First-principles data

formula & symmetry & case & theory & result \\
\hline
rhombohedral InZnScO4 & R3m & neutral Zn_In center, 28-atom supercell, referenced to the pure elements & GGA-PBEsol & ΔEf 2.76 eV \\
anti-ThCr2Si2-type BiLa2O2 (100) surface & - & 8.2 Å slab & GGA-PBE & mean distance to the closest neighbouring atom 2.481 Å; film thickness t from the outermost nuclear positions 6.140 Å; shortest interatomic distance d_min 2.251 Å \\